Calculated properties

According to DFT (r2SCAN), a Bi atom occupying a Sc lattice site in ScAl7N8 (space group No. 8) (chemically ordered alloy) (remark: this charge state isn't settled) has a d_min(Bi–N), q = -2 of 2.23 Å and a displacement of Bi from the lattice site in charge state -2 of 0.46 Å.

According to LAK on r2SCAN geometries, an O atom (neighbours In at 2.14 Å (which has 5 O), In at 2.20 Å (5 O), In at 2.25 Å (4 O), In at 2.40 Å (6 O); 2.35 Å from the defect) at an O vacancy holding one H (charge -1; as H on metal; the missing O was bonded to 2 In and 1 Ga; nearest metals Ga at 1.5 Å, In at 2.0 Å, In at 2.6 Å, In at 3.2 Å and Ga at 3.2 Å) in amorphous In-Ga-O with In:Ga = 2:1 (remark: such values missed their lab check; a learned potential made the glass; it may ionize in a larger cell; metals trap two of the electrons, and in HSE06 such forms are almost never as stable as charge +1) has a ¹⁷O C_Q of -2.30 MHz and a quadrupole asymmetry parameter η of 0.85.

According to r2SCAN+rVV10, the etch step (*O)SiCl3 + HCl(g) + H2O(g) → *OH + H2O(g) + SiCl4(g) (HCl breaking the last Si-O back bond, with H2O as the proton's relay; once the site has reacted with 2 HCl) on α-cristobalite SiO2(101) with 4.9 single silanols per nm² (1.63 nm² cell) (remark: this method missed its lab check on barriers; a higher saddle may lie on the way; a proton is already shared or passed in the adsorbed state; other bonds change too; the saddle covers only a later part of the step; the saddle covers only part of the step) has a reaction barrier measured from the adsorbed initial state of 2.12 eV and an overall activation energy (maximum energy rise from any state to any later state, desorption included) of 2.12 eV.

At the r2SCAN+rVV10 level, the band of the rock of NH2 bonded to Hf and Si (mixed with the twist of NH2 bonded to Hf and Si; one mode per cell) at the reacting site after the step N-H* + HfI4 → N-HfI3* + HI on β-Si3N4(0001) with 6.0 NH2/nm² and 6.0 NH/nm² (1.5 nm² surface cell) (remark: the product may have lower forms; less sure, as it couples to atoms that were held) shows a participation of the named motion in the band of 28 %.

According to HSE06-D3(BJ)//r2SCAN+rVV10, the ligand transfer F* + Al(CH3)3 → CH3* + AlF(CH3)2, which hands CH3 to a top Al atom (originally bonded to 2 O and 2 F) on fluorinated α-Al2O3(0001), θ(F) = 10.2 nm⁻² (1.37 nm² supercell) (remark: not checked against measurements; the starting site has a lower form) has an energy of the most stable bound configuration located relative to reactants at infinite separation of -2.43 eV and a ΔE (most strongly bound state found → separated products) of 1.95 eV.

According to ωB97X-D3(BJ), gaseous HfCl3(hmds) (name: (bis(trimethylsilyl)amido)trichlorohafnium) has a largest Cl–Hf–N bond angle of 114 degrees.

At the rev-vdW-DF2 level, the reaction MoH2Cp2* → MoH2(cyclo[CCHCHCHCH])(Cp)* + H* on Si-terminated tetragonal MoSi2(112) precovered with 4.8 I per nm² (supercell area of 1.65 nm²) (remark: the surface itself rearranges; the layer rearranges into a higher form than its reference, and a lower one may exist) shows a breaking C-H bond distance at the TS of 1.33 Å, a rigid-slab imaginary frequency at the first-order saddle point, given as a positive number of 463 cm⁻¹, a net Bader charge of the adsorbate at the transition state of 0.20 e and a ZPE difference between transition state and initial state of -0.15 eV.

At the level of a mean-field microkinetic model on optB88-vdW//rev-vdW-DF2 (worse than guessing on published processes), Ir-on-Ir(111) thermal ALD (CpIr(cod) → O2 → H2) (doses: 10 Pa for 2 s then 100 Pa for 10 s then 100 Pa for 10 s, with 5 s purges, cod: 1,5-cyclooctadiene) (remark: this model missed its lab check; the model has no sink for the precursor's carbon, so any that stays limits growth; no sign that the precursor is stable; near this end, the outcome rests on a by-product's vapour pressure, which is very unsure; near this end, etching may be this functional's error) shows a T_max of the ALD window (temperature scan from 50 to 400 °C) of 375 °C.

At the DFT (r2SCAN) level, Na interstitial in a-Sc2O3 (charge state +1, averaged over the lowest-energy site in each cell) (remark: a learned potential made the glass) shows a QTAIM charge of Na of 0.85 e and a total magnetic moment of 0.0 μ_B.

According to DFT (r2SCAN), rock salt ZnO with Se on 2.08% of the anion sites (stress-free, Zn48O47Se cell) (remark: the same calculation in r2SCAN+rVV10 missed its lab check) has an energy relative to the wurtzite phase of 237.3 meV per formula unit.

At the DFT (r2SCAN) level, amorphous indium magnesium oxide (In:Mg = 5:1 in atomic ratio) with interstitial hydrogen (N = 145 atoms, sample 2) (remark: a learned potential made the glass; not checked against measurements) shows an average site energy over all O sites, referenced to the lowest-energy configuration found, q = +1 of 1.08 eV and an energy standard deviation across all O sites, charge +1 of 0.44 eV.

According to TASK, a V_N–Cl complex near the interface of SiO2 with Si3N4 (at a depth of 1.1 Å in amorphous SiO2 from interface 1) (remark: one site in one model; the same calculation in HSE06 missed its lab check) has a +2/0 trap level above the valence band edge of amorphous Si3N4 of 1.69 eV.